Calculated properties

| crystal | symmetry | system | method | remark | computed band gap Eg [eV] |
|---|---|---|---|---|---|
| Sn2Ir2Ba | No. 139 | - | HSE06 hybrid DFT | - | 0.0 |
| Bi4Ir4Te3S | No. 146 | - | M06-HF | - | 4.9 |
| Tl2Cu2HfSe4 | C2/m | (010) surface, 5.8 Å film | HSE06 hybrid DFT | - | 1.7 |
| (110)-oriented ZnCd2SSe2 surface | No. 36 | 6.2 Å thick | HISS | - | 3.0 |
| (100)-oriented PdZr2Se6 surface | No. 12 | 9.9 Å thick | DFT (PBEsol) | - | 0.1 |
| BiCa4Te2I | No. 139 | - | DFT (PBEsol) | - | 0.9 |
| monoclinic fergusonite lutetium niobate | - | - | HSE06 hybrid DFT | - | 5.3 |
| (110)-oriented RuTlCs2F6 surface | No. 225 | 13.0 Å thick | HSE06 hybrid DFT | - | 2.3 |
| VHf2S4Se2 | No. 12 | - | HSEsol | doubtful | 0.4 |
| (11-20)-oriented RuLa surface | No. 194 | 9.7 Å thick | DFT-LDA | - | 0.0 |
| LaAu2In | P63/mmc | (10-10) surface, 12.5 Å film | HSE06 hybrid DFT | - | 0.0 |
| CdPb2S3 | No. 71 | - | HSE06 hybrid DFT | - | 1.2 |